First-principles data

Within RPBE, a 2D slab of Pb$_{4}$SO$_{3}$ (remark: doubtful: the cell and its end members may not have kept one structure) is found to have a mixing enthalpy ΔH$_{mix}$ with respect to PbO and PbS in the same 2D structure of 112.8 meV per atom.